crystal, system, method, remark, result
α-cristobalite SiO2(101) with 4.9 Cl per nm², "reaction Cl* + MoOCl4 → MoOCl5* (bound by one of its O in the place of that Cl), 1.63 nm² cell, gas at 10 Pa", transition-state theory on rev-vdW-DF2//r2SCAN+rVV10, "this method missed its lab check on sticking probabilities; the product can fall back, so it assumes a further step that takes 1 s; with estimated vibrations", "log10 of the net rate per site in s⁻¹, ignoring competing reactions (150 °C) -13.4; log10 of the net rate per site in s⁻¹, ignoring competing reactions (250 °C) -13.1; log10 of the net rate per site in s⁻¹, ignoring competing reactions (350 °C) -13.1; log10 of the net rate per site in s⁻¹, ignoring competing reactions (450 °C) -13.2"
amorphous HfO2 with 6.7 F per nm², "reaction Hf(NMe2)4 → Hf(NMe2)3* + NMe2* (Hf(NMe2)4 = tetrakis(dimethylamido)hafnium), 1.19 nm² cell", r2SCAN+rVV10, this method missed its lab check on barriers; a lower path may exist; one patch of a glass that a learned potential made; the saddle may be that of another motion; the slab has a lower form, activation barrier (from the adsorbed state) 1.37 eV; transition-state energy (relative to the separated reactants) -1.54 eV
clean (0001) surface of ruthenium, "tris(acetylacetonato)ruthenium adsorbed on a full inhibitor layer of acetic acid (bound by AcOH → C2H3O2* + ½ H2; 7.6 per nm²), supercell area 1.57 nm², p_gas = 10 Pa", transition-state theory on rev-vdW-DF2//r2SCAN+rVV10, not checked against measurements; with estimated vibrations, "log10 of the equilibrium fractional coverage by the intact molecule, ignoring reactions (250 °C) -11.1"
OH-terminated amorphous Al2O3 (7.2 OH nm⁻²), "reaction MoCl5 → MoCl4* + Cl* at a full inhibitor layer of phenylphosphonic acid (bound by PhPO3H2 + OH* → PC6H6O3* + H2O; 3.6 per nm²), less one molecule per cell,, supercell area 1.11 nm², p_gas = 10 Pa", transition-state theory on optB88-vdW//r2SCAN+rVV10, "not checked against measurements; an unconfirmed saddle; one patch of a glass that a learned potential made; the product can fall back, so it assumes a further step that takes 1 s; the reference layer relaxed to a lower form; the slab has a lower form; with estimated vibrations", "log10 of the net rate per site in s⁻¹, ignoring competing reactions (250 °C) -21.9; log10 of the net rate per site in s⁻¹, ignoring competing reactions (400 °C) -20.1; log10 of the net rate per site in s⁻¹, ignoring competing reactions (550 °C) -19.0"
Cu2O(100) with 5.6×10¹⁴ cm⁻² bridging OH (copper native oxide model), "reaction O-H* + hexyne → O-(hexyne·H)* (with one of the surface's O pulled off it and onto the C; hexyne = 3-hexyne), 1.43 nm² supercell", rev-vdW-DF2//r2SCAN+rVV10, not checked against measurements, reaction energy (from the separated reactants to the adsorbed products) -1.33 eV
clean (110) surface of molybdenum, "MoO2Cl2 adsorbed on a full inhibitor layer of (dimethylamino)dimethyl(octyl)silane (bound by SiMe2(nOct)(NMe2) → SiC12H28N* + ½ H2; 2.6 per nm²), 1.54 nm² supercell", r2SCAN+rVV10, "the adsorbed precursor is ionized, so this holds only at about one per cell", shortest distance from the molecule's Mo to an inhibitor's H 2.96 Å; height of the precursor's Mo above the undisturbed layer's top heavy atom -2.9 Å; net Bader charge of the adsorbed molecule -0.69 e
clean (111) surface of copper, "reaction HfCp(OMe)3 → Hf(C5H5)(OMe)2* + OMe* (HfCp(OMe)3 = (cyclopentadienyl)trimethoxohafnium) at a full inhibitor layer of butanethiol (bound by BuSH → C4H9S* + ½ H2; 6.1 per nm²), less one molecule per cell,, supercell area 1.48 nm², p_gas = 10 Pa", transition-state theory on rev-vdW-DF2//r2SCAN+rVV10, "not checked against measurements; the inhibitors move aside, over an unknown barrier; with estimated vibrations", "Arrhenius activation energy of the reaction from the adsorbed state (250 °C) 3.05 eV; log10 of the rate constant of the reaction from the adsorbed state in s⁻¹ (250 °C) -18.9; log10 of the forward rate per site in s⁻¹, ignoring the reverse reaction (250 °C) -27.8"
amorphous Ta2O5 with 4.7 OH per nm², "MoCl5 adsorbed on a full inhibitor layer of trimethoxy(propyl)silane (bound by Si(nPr)(OMe)3 + H* → SiC5H13O2* + CH4O; 1.6 per nm²), 1.27 nm² cell", transition-state theory on rev-vdW-DF2//r2SCAN+rVV10, not checked against measurements; one patch of a glass that a learned potential made; the slab has a lower form; with estimated vibrations, Arrhenius activation energy of molecular desorption (400 °C) 0.98 eV; log10 of the rate constant of molecular desorption in s⁻¹ (250 °C) 8.1; log10 of the rate constant of molecular desorption in s⁻¹ (400 °C) 10.3; log10 of the rate constant of molecular desorption in s⁻¹ (550 °C) 11.6
"wz-CoO(0001) with 5.7 bridging OH nm⁻², as a model of the native oxide on cobalt", "reaction O-H* + Hf(NMe2)4 → O-Hf(NMe2)3* + HNMe2 (Hf(NMe2)4 = tetrakis(dimethylamido)hafnium) at a full inhibitor layer of 3-hexyne (bound by hexyne + H* → C6H11*; 2.8 per nm²), supercell area 1.40 nm², p_gas = 10 Pa", transition-state theory on HSE06-D3(BJ)//r2SCAN+rVV10, "not checked against measurements; from a constrained structure, not a true saddle; with estimated vibrations", log10 of the rate constant of the reaction from the adsorbed state in s⁻¹ (250 °C) -32.0
hydroxylated (0001) surface of wurtzite ZnO with 5.6 bridging OH groups per nm², "reaction Hf(NMe2)4 → Hf(NMe2)3* + NMe2* (Hf(NMe2)4 = tetrakis(dimethylamido)hafnium) at a full inhibitor layer of (dimethylamino)trimethylsilane (bound by SiMe3(NMe2) + H* → SiC3H9* + C2H7N; 2.8 per nm²), less one molecule per cell,, 1.44 nm² supercell", rev-vdW-DF2//r2SCAN+rVV10, "not checked against measurements; a lower path may exist; a surface atom is drawn up, over an unknown barrier; from a constrained structure, not a true saddle; the polar slab has an unscreened field; the top may be a constrained point on the way into the layer", "transition-state energy (relative to the separated reactants) 0.04 eV; shift of the transition-state energy by the inhibitor (inhibited less uninhibited surface, each at its best site) 2.54 eV"
amorphous Si3N4 with 4.3 NH2 and 4.3 NH per 100 Å² of surface, "tris(acetylacetonato)iridium adsorbed, 2.33 nm² supercell", ωB97M-V//r2SCAN+rVV10, not checked against measurements; one patch of a glass that a learned potential made; the slab has a lower form, molecular adsorption energy (negative if bound) -1.18 eV
clean (0001) surface of cobalt, "reaction MoCl5 → MoCl5* (between the inhibitors) at a full inhibitor layer of ethanol (bound by EtOH → C2H5O* + ½ H2; 5.4 per nm²), 1.47 nm² supercell", rev-vdW-DF2//r2SCAN+rVV10, "not checked against measurements; the inhibitors move aside, over an unknown barrier", reaction energy (from the separated reactants to the adsorbed products) -1.18 eV